DFT results

When interstitial Co in monoclinic HfO2 [P21/c] (net spin 2 μB at charge +3 and 1 μB at charge +2) is calculated with HSE06 (remark: the host also self-traps holes; such barriers missed their lab check, and real ones can be far lower), the classical hole capture barrier at charge +2 from the configuration coordinate diagram is 0.01 eV and the hole capture barrier from Marcus theory (initial charge state +2) is 0.01 eV.

When Pd on Al's site in α-Al2O3 [R-3c] (net spin 1 μB at charge 0 and 2 μB at charge -1) is calculated with HISS (remark: from an extrapolated curve; such barriers missed their lab check, and real ones can be far lower), the classical hole capture barrier at charge -1 from the configuration coordinate diagram is 1.20 eV.